DFT results

| compound | space group | case | theory | remark | result |
|---|---|---|---|---|---|
| Ga3Se2S | P3m1 | +0.75% (0001) biaxial strain | HSE06+D3 | doubtful: the cell may not be fully relaxed | lattice constant c 23.86 Å; density 4.609 g/cm³; strain normal to the (0001) plane -1.618 % |
| SnZnY | P6_3/mmc | - | r²SCAN | doubtful: the k-mesh, or the interpolation on it, may be too coarse | lattice constant c 7.530 Å; shortest distance from Y to its first shell of neighbours 3.233 Å; longest distance from Y to its first shell of neighbours 3.233 Å |